Simulation summary

When polar orthorhombic (Pca21) HfO2 with Al on 12.5% of the cation sites and compensating vacancies on 3.12% of the O sites ((001) film at -2% biaxial strain, one quasi-random Hf28Al4O62 cell) is calculated with r2SCAN+rVV10 (remark: a more distorted form of the stress-free polar phase is lower), the effective coordination of Al atoms is 5.0, the average bond distance of Al to its bonded neighbors is 1.881 angstrom, the effective coordination of Hf atoms is 6.5, the average bond distance of Hf to its bonded neighbors is 2.105 angstrom, the effective coordination of O atoms is 3.2 and the average bond distance of O to its bonded neighbors is 2.071 angstrom.
We ran r²SCAN on tetragonal Hf0.5Zr0.5O2:Y,Ta (P42/nmc, 12.5% Y and 12.5% Ta relative to all cations) (zero stress, one Hf12Zr12Y4Ta4O64 special quasirandom structure (SQS)) (remark: the same calculation in r2SCAN+rVV10 missed its lab check) and found that its mean strain-clamped static permittivity, electronic plus ionic is 43.6, its smallest principal static relative permittivity, strain-clamped is 22.5, its intermediate principal value of the clamped static dielectric tensor is 46.6 and its maximum principal value of the clamped static dielectric tensor (constant strain) is 61.7.
We ran r2SCAN+rVV10 on aluminum cluster (n = 2) on a bare monoclinic-phase HfO2(-111) substrate (minimum-energy piled-up or vertical arrangement) (remark: the heaped form may be barely stable, or a saddle) and found that its shortest intracluster Al–Al distance is 2.70 angstrom, its distance to the nearest surface O atom is 1.90 angstrom, its Σq_Bader over the cluster atoms is 0.76 e, its m_s of the cluster (Hirshfeld, net) is 0.0 Bohr magnetons and its cluster adhesion energy referenced to the unrelaxed gas-phase cluster in its supported shape (positive means bound) is 2.53 eV.
We ran r2SCAN+rVV10 on SiCl4 adsorption complex on hydroxylated α-Al2O3(0001) (5.1 terminal OH/nm², 5.1 bridging OH/nm²) (coverage 0.73 per nm², reacted: split into SiOHCl3 (with OH from the surface, unbound) and Cl (on Al), 1 Si-Cl bond opened) (remark: not checked against measurements; other products may be lower) and found that its reactive adsorption energy from the gas (negative if exothermic) is -1.40 eV.
We ran HSE on a Mn-on-La substitution (MnLa) in A-La2O3 (μ_tot(q = +2) = 2 μB, μ_tot(q = +1) = 3 μB) (remark: one charge is never the lowest (negative U); the host also self-traps holes; such energies were too low in their lab check) and found that its vertical emission energy for radiative capture of a hole by the defect in charge state +1 is 0.11 eV and its vertical hole photoionization energy of the defect in charge state +2 is 3.12 eV.
We ran ωB97X-D3(BJ) on gaseous Ru(C4H6)(CO)3 (name: (butadiene)tricarbonylruthenium) and found that its shortest distance from the central ruthenium atom to a ligand carbon atom is 1.926 angstrom, its longest Ru(center)–C(ligand) distance is 2.180 angstrom, its smallest C–Ru–C valence angle is 93 deg, its largest ∠C–Ru–C is 99 deg, its smallest C-Ru-C4H6 angle is 118 degrees and its largest C-Ru-C4H6 angle is 121 degrees.
We ran r2SCAN+rVV10 on the reaction Sc* + 3 F* + Hacac(g) → Sc vacancy + ScF2(acac)(g) + HF(g) at a top Sc atom (originally bonded to 6 F) on ScF3(100) at its sixfold site (1.62 nm² cell) (remark: this method missed its lab check on which materials etch; includes a rearrangement of the surface; the vacancy's form may be peculiar to r2SCAN+rVV10) and found that its overall reaction energy per removed atom is 3.66 eV.
We ran r²SCAN on LiTaO3 (space group R3c) (LiNbO3-type structure, in uniaxial strain normal to (11-20), lateral lattice held) and found that its relative change in volume ΔV/V_0 under 12% tensile strain is 12.0 %, its relative change in volume ΔV/V_0 under 15% tensile strain is 15.0 % and its relative change in volume ΔV/V_0 under 18% tensile strain is 18.0 %.
When gaseous Ga(OH2) (name: aquagallium) is calculated with ωB97M-V//ωB97X-D3(BJ) (remark: not checked against measurements), the vertical ionization potential is 5.14 eV, the adiabatic ionization potential is 5.06 eV, the adiabatic electron affinity (optimised anion fragmented but still loosely held together) is 0.36 eV and the VDE (anion optimizes to a loose complex of fragments) is 0.53 eV.
We ran LAK ΔSCF on r2SCAN geometries on a Zn atom (neighbours O at 1.87, 1.90, 1.96 and 2.28 Å; nearest metal Zn at 3.01 Å; 2.19 Å from the defect) at an O vacancy (charge +2; the missing O was bonded to 1 In, 1 Ga and 1 Zn; nearest metals Zn at 2.2 Å, In at 2.2 Å, Ga at 2.3 Å, Zn at 3.3 Å and In at 3.4 Å) in non-crystalline In–Ga–Zn oxide with [In]:[Ga]:[Zn] = 4:2:3 (remark: not checked against measurements; a learned potential made the glass; without the cell's charged background, about 0.2 eV higher per unit of positive charge) and found that its Zn 2p BE shift vs. mean Zn BE of the defect-free film is 0.34 eV.
We ran PBE0-D3(BJ) on the gas-phase reaction NbF4(hmds) → NbF4 + hmds (hmds: bis(trimethylsilyl)amido) and found that its length of the Nb-N bond to the dissociating ligand before dissociation is 1.905 angstrom, its total bond order to the leaving ligand (Wiberg-Mayer analysis) is 1.20, its relaxed force constant of the bond that breaks is 387 N/m, its Σq_Bader over the atoms of the leaving ligand, reactant state is -0.30 e and its vertical bond dissociation energy, electronic energy only is 488 kJ/mol.
We ran PBEsol ΔSCF on r2SCAN+rVV10 geometries on a surface Ti atom (bonded to H and 5 N; 0.1 Å above the adsorbate-free surface's top heavy atom) beside adsorbed atomic H on bare TiN(100) (coverage 0.86 per nm²) (remark: its lab check passed, but had no case like this) and found that its XPS chemical shift of Ti 2p3/2 from the substrate component is 0.13 eV.